First-principles data

Q: What does r2SCAN+U+rVV10 give for TlCdCoCl5 (C2/c)?
A: The effective mass of holes in a direction inclined at 7° to [101] is 1.9 m0, the effective mass of holes in a direction inclined at 3° to [10−1] is 2.8 m0 and the hole mass along the b-axis is 3.2 m0.